formula	space group	method	smallest first-neighbour distance of selenium [angstrom]	longest Se bond length in the first coordination shell [angstrom]
SbGaSe$_2$Te	C2/m	r²SCAN+D3(BJ)	2.561	2.784
PtSSe	C2/m	PBE+D3(BJ)	2.506	2.515